Computed values

P-on-In defect near the interface of HfO2 on an In-terminated InP(001) substrate (3.6 Å into the InP from interface 1, the upper cation-terminated (001) face of InP against HfO2, at a site bonded to 4 P) was studied in HSE06 (remark: one site in one model; includes a wider rearrangement of the stack; its depth differs with its charge; this method missed its lab check), where its +2/0 CTL relative to the InP VBM equals 1.14 eV, its thermodynamic transition level (+2/0), energy below the conduction band edge of InP equals 0.19 eV, its ε(+2/0) − E_VBM, a-HfO2 equals 2.91 eV and its EC − Et (+2/0, a-HfO2) equals 2.64 eV.